{"formula": "cubic diamond (C)", "case": "Vac_C–Be_C complex, charge -1, spin 1/2, about Cs symmetry, nucleus: C with 3 C at 1.50 to 1.51 Å, with the most spin", "xc": "r2SCAN on HSE06 geometries", "remark": "in a test radical the isotropic part was over 25% off the all-electron value", "isotropic ¹³C hyperfine coupling constant [MHz]": 255, "anisotropic ¹³C HFC A_aniso (A∥ = A_iso + 2A_aniso) [MHz]": 59.2}
{"formula": "4H-SiC", "sg": "P63mc", "case": "Ti on Si's site next to interstitial C, 4H polytype, charge -1, spin 1/2, on the quasi-cubic site of Si, about Cs symmetry, nucleus: C with 1 C at 1.38 Å, 2 Si at 1.80 to 1.81 Å and 1 Ti at 2.08 Å, 1.38 Å from the atom with the most spin", "xc": "DD-PBE0 on HSE06 geometries", "isotropic ¹³C hyperfine coupling constant [MHz]": -14.7, "anisotropic ¹³C HFC A_aniso (A∥ = A_iso + 2A_aniso) [MHz]": 7.90, "site spin magnetisation (Voronoi-cell integration) [electrons]": 0.069}
{"formula": "beta-Si3N4", "sg": "P63/m", "case": "Ge_Si–C_Si complex, charge -1, spin 1/2, about C1 symmetry, nucleus: C with 3 N at 1.43 to 1.45 Å, part of the defect and with the most spin", "xc": "r2SCAN on HSE06 geometries", "remark": "in a test radical the isotropic part was over 25% off the all-electron value", "isotropic ¹³C hyperfine coupling constant [MHz]": 210, "anisotropic ¹³C HFC A_aniso (A∥ = A_iso + 2A_aniso) [MHz]": 78.9}
{"formula": "ferroelectric orthorhombic HfO2", "case": "Zr_Hf–C_O complex, charge -1, spin 1/2, on the O site with 4 Hf at a mean 2.18 Å, about C1 symmetry, nucleus: C with 3 Hf at 2.13 to 2.22 Å and 1 Zr at 2.19 Å, part of the defect and with the most spin", "xc": "HSE06", "remark": "this charge is never the stable one; the electron may be partly the host's own", "isotropic ¹³C hyperfine coupling constant [MHz]": 29.5, "anisotropic ¹³C HFC A_aniso (A∥ = A_iso + 2A_aniso) [MHz]": 58.5, "site spin magnetisation (Voronoi-cell integration) [electrons]": 0.669, "local s-channel spin population (PAW-sphere projection) [electrons]": 0.016, "PAW-sphere p spin population of the atom [electrons]": 0.339}